Calculations on an extra Ni atom in amorphous TiSi2O6 (mean over cells' lowest sites) with r²SCAN+rVV10 on r²SCAN geometries (remark: not checked against measurements; a learned potential made the glass; an electronic state is unsure) yield a donor level (+/0) above E_v of 2.83 eV. Calculations on a substitutional zinc impurity at the aluminum site neighboring a substitutional lithium impurity at the aluminum site in AlN (charge -1, spin 1, about Cs symmetry, nucleus: Zn with 4 N at 1.98 to 2.04 Å, part of the defect, 3.16 Å from the atom with the most spin) with r²SCAN on HSE06 geometries yield a quadrupole coupling constant of ⁶⁷Zn of 15.4 MHz and a spin-up minus spin-down electron count in the atom's Voronoi cell of 0.028 electrons. With HSE06 on r²SCAN geometries, we obtain for S on Zn's site at the S core of the 30° Shockley partial in ZnS (space group F-43m) (Burgers vector 1/6⟨112⟩, line along ⟨110⟩, glide plane (111), core structure: glide set, unreconstructed, one defect per 15.2 Å of line) (remark: not checked against measurements) a thermodynamically stable defect charge state at the core, midgap Fermi level of 0.00 e, a most stable charge state in the bulk with the Fermi level at mid-gap of 0.00 e, a +2/0 charge-state transition energy at the dislocation core, referenced to the bulk valence band edge of 1.64 eV, a 0/-2 charge-state transition energy at the dislocation core, referenced to the bulk valence band edge of 2.67 eV, a +2/+1 charge-state transition energy in the bulk crystal, away from the dislocation, referenced to the bulk valence band edge of 0.19 eV and a +1/0 charge-state transition energy in the bulk crystal, away from the dislocation, referenced to the bulk valence band edge of 0.70 eV. Calculations on bromine hopping between interstitial positions in cubic TaC (space group Fm-3m) (resting configuration: Br substitutes for C and expels it, in 1 bar HBr + 1 bar H2, ideal dilute solution without compound formation) with r²SCAN+rVV10 + harmonic transition-state theory on rescaled r²SCAN geometries and vibrations (remark: not checked against measurements; the small cell strains the interstitial, raising its energy; the small cell strains the saddle, raising its energy; a lower path may have been missed) yield a base-10 logarithm of the permeability in atoms per meter per second at 100 °C of -192.8, a base-10 logarithm of the permeability in atoms per meter per second at 400 °C of -99.4 and a base-10 logarithm of the permeability in atoms per meter per second at 800 °C of -56.1. With PBEsol on HSE06 geometries, we obtain for Al on La's site next to N on O's site in hexagonal La2O3 (space group P-3m1) (charge +2, spin 1/2, on the O site with 4 La at a mean 2.39 Å, about C1 symmetry, nucleus: La with 7 O at 2.32 to 2.78 Å, 3.54 Å from the atom with the most spin) a spin-up minus spin-down electron count in the atom's Voronoi cell of 0.006 electrons. Calculations on the reaction O-AlMeCl* + H2O2 → O-AlCl(OOH)* + CH4 (co-reactant's ligand exchange; following O-H* + AlMe2Cl → O-AlMeCl* + CH4; the grafted Al is bonded to one O and one OH of the surface) on α-cristobalite SiO2(101) with 4.9 single silanols per nm² (1.63 nm² cell) with HSE06-D3(BJ)//r²SCAN+rVV10 (remark: r2SCAN+rVV10 missed its lab check on barriers) yield an activation energy from the adsorbed state of 1.13 eV, a transition-state energy relative to the separated reactants of 0.29 eV and a reverse barrier from the adsorbed products of 1.84 eV. Calculations on an extra Ni atom in amorphous SiO2 of low density (charge -1, Fermi level at mid-gap, mean over cells' lowest sites) with PBEsol on r²SCAN geometries (remark: not checked against measurements; the glass is a bond-switching model) yield a solution energy with respect to elemental bulk Ni of 5.03 eV and a solution energy referenced to the isolated Ni atom of -0.43 eV. Calculations on the reaction AlH(CH3)2* → Al(CH3)2* + H* on Al-terminated γ-TiAl(110) precovered with 17.5 Al per nm² (slab area 1.37 × 10⁻¹⁴ cm² per cell) with harmonic transition-state theory on optB88-vdW//rev-vdW-DF2 (remark: the same calculation in rev-vdW-DF2 missed its lab check on clean surfaces' barriers) yield a base-10 logarithm of the reactive sticking coefficient at 300 °C of 0.0. With r²SCAN+rVV10, we obtain for a short-circuited TiC(111)/Hf0.5Zr0.5O2(001)/TiC(111) capacitor with a polar Pca2_1 film and Ti-terminated electrodes (8 cation planes thick, ordered alloy, rock-salt TiC strained to fit the film, abrupt single-domain model, polarization counted from cubic fluorite, polarized from bottom to top, with one O moved from the film's outermost layer into the electrode at the top interface, one per 79 Å², neutral cell, planes counted from the interface that the polarization points away from) (remark: not checked against measurements; an electrode reconstructed; the defect may be spread over several sites; the film became distorted at an interface) a plane-resolved DOS at E = E_F in cation plane no. 1 of 0.16 per eV per cation, a plane-resolved DOS at E = E_F in cation plane no. 2 of 0.011 per eV per cation, a plane-resolved DOS at E = E_F in cation plane no. 3 of 0.0013 per eV per cation, a plane-resolved DOS at E = E_F in cation plane no. 4 of 0.00032 per eV per cation, a plane-resolved DOS at E = E_F in cation plane no. 5 of 0.0010 per eV per cation and a plane-resolved DOS at E = E_F in cation plane no. 6 of 0.0084 per eV per cation. With r2SCAN meta-GGA, we obtain for the (010) surface of Mo2C (space group Pbcn) (ζ-Fe2N-type structure, axes a < c < b, 18.2 Å slab, relaxed in the 1×1 cell, cut between atomic planes 1.54 Å apart, with Mo and C outermost on both sides) (remark: r2SCAN probably overstates the clean faces' magnetism) a work function of 4.1 eV. In experiments on Mo2C (phase not stated), the work function is 4.74 eV. With r²SCAN ΔSCF on HSE06 geometries, we obtain for a Hf atom (bonded to 7 O at 2.06 to 2.23 Å; bonded to the added O; 2.3 Å into the amorphous HfO2 from the interface) at a Si dangling bond (backed by three Si) with added O (charge -1; 0.1 Å into the amorphous HfO2 from the interface) in a stack of HfO2 film on the Si(001) substrate (remark: atoms' shifts narrowly missed their lab check; one small model of the interface; the frozen core made Hf's shifts 21% too large in test molecules) a change in the same atom's Hf 4f binding energy on introducing the defect of -0.27 eV. Calculations on the etch step F2(g) → F (on its neighbour Si) + F (on the site's own Si), with the surface's Si-Si and Si-Si (the named bond) parted, and Si-Cl formed (the first reaction of F2 near the Si-Si back bond of (*Si)2SiCl2; once the site has reacted with 1 Cl2) on Si(111), with one Cl on each top Si atom (1.15 nm² cell) with HSE06-D3(BJ)//r²SCAN+rVV10 (remark: r2SCAN+rVV10 missed its lab check on barriers; a structure isn't fully relaxed; an adsorbed atom starts beneath the surface; another bond may react more easily; includes the strain of a crowded layer) yield an activation energy from the adsorbed state of 0.77 eV, a transition-state energy relative to the separated reactants of 0.75 eV, an activation barrier in the reverse direction of 7.90 eV and an E_a,overall (largest rise from any state to a later one) of 0.77 eV. With r2SCAN meta-GGA, we obtain for a substitutional chromium impurity at the gallium site in cubic Al3GaP4 (space group P-43m) (ordered alloy) a QTAIM charge of the Cr atom with the defect in the +1 charge state of 1.14 e, a QTAIM charge of the Cr atom with the defect in the 0 charge state of 1.13 e, a QTAIM charge of the Cr atom with the defect in the -1 charge state of 1.02 e and a QTAIM charge of the Cr atom with the defect in the -2 charge state of 0.83 e. Calculations on zinc blende Al0.75Sc0.25N with Be on 8.33% of the cation sites and O on 8.33% of the anion sites (stress-free, one quasi-random Al32Sc12Be4N44O4 cell) with r²SCAN+rVV10 yield an average volume per cation of 22.18 Å^3. With binary-encounter-Bethe (BEB) theory on G0W0 levels//ωB97X-D3(BJ), we obtain for gaseous CHFBrI (name: bromofluoroiodomethane) (remark: this method missed its lab check) a maximum total ionisation cross section by electron impact of 12.4 Å². Calculations on a shorted capacitor of wurtzite Al0.67Sc0.33N (0001) between W(110) electrodes (10 cation planes thick, ordered alloy with zigzag chains of the rarer cation, bcc W strained to fit the film, abrupt single-domain model) with PBEsol with a finer k-mesh on r²SCAN+rVV10 geometries (remark: the same calculation in HSE06 missed its lab check) yield an electron barrier height for polarization directed away from the interface of 0.75 eV, an electron Schottky barrier height with polarization pointing toward the interface of 1.21 eV, a p-type SBH (polarization away from the interface) of 2.10 eV and an E_F − E_V at the interface that the polarisation points towards of 1.64 eV.